## beta-trisilicon tetranitride, O_{N}, N position 2c on the triad axis, defect charge -1, n_defect = 1 × 10²⁰ cm⁻³, carrier–phonon scattering omitted, orientation-averaged
PBEsol (partly with r²SCAN force constants) + T-matrix and Boltzmann transport results
remark: the same calculation in r2SCAN missed its lab check on dopants that give free carriers; the defect's scattering is probably a little low; this method makes the pure crystal's conductivity far too high
excess thermal resistivity at 300 K: 4.7 m K/kW